First-principles data

monoclinic InTi4N (P2_1/m, No. 11), point defect Pb_In, site fraction 1/4 | r2SCAN | density of states within about 0.4 eV of the Fermi level: 0.838 states/eV per atom
Zr2Cu2GeSiSb2 (P-4m2), neutral Si vacancy, 32-atom cell | r2SCAN | density of states within about 0.4 eV of the Fermi level: 0.242 states/eV per atom
hexagonal Mn2Ge (P6_3/mmc, No. 194), point defect Ga_Ge, site fraction 1/12 | r2SCAN | density of states within about 0.4 eV of the Fermi level: 0.579 states/eV per atom | spin polarisation near the Fermi level: -24.04 % | net spin moment of the cell: 76.93 μB | largest spin moment on one atom: 3.445 μB
tetragonal Ta2Ge (I4/mcm, No. 140), neutral point defect N_i, 24-site supercell | HSE06 | density of states within about 0.4 eV of the Fermi level: 0.438 states/eV per atom
TaNb7N5 (Amm2) | HSEsol | density of states within about 0.4 eV of the Fermi level: 0.419 states/eV per atom
Hf2CoAl8 (Cmmm), Sn substituting for Al (site 1 of 3), 1 in 24 | HSE06 | density of states within about 0.4 eV of the Fermi level: 0.298 states/eV per atom
monoclinic TaZr2TiSe8 (C2/m, No. 12), neutral point defect V_Se (site 3 of 4), 24-site supercell | optB88-vdW | density of states within about 0.4 eV of the Fermi level: 0.366 states/eV per atom
Ba4MgIn (P4/mmm), neutral Mg-on-Ba antisite (13-fold site), 24-atom cell | r2SCAN | density of states within about 0.4 eV of the Fermi level: 0.967 states/eV per atom
monoclinic Ta4Hf3C7 (C2/m, No. 12), neutral point defect Ta_Hf (site 2 of 2), 42-site supercell | PBEsol | density of states within about 0.4 eV of the Fermi level: 0.256 states/eV per atom
trigonal NiSiP2 (P3m1, No. 156), point defect Sn_Si, 25% Sn substitution | vdW-DF-cx | density of states within about 0.4 eV of the Fermi level: 0.379 states/eV per atom
monoclinic Al8Ag4Y (C2/m, No. 12), neutral point defect V_Al (12-fold site), 26-site supercell | LDA | density of states within about 0.4 eV of the Fermi level: 0.290 states/eV per atom
hexagonal Ni6ScP4 (P-6m2, No. 187) | LDA | density of states within about 0.4 eV of the Fermi level: 0.540 states/eV per atom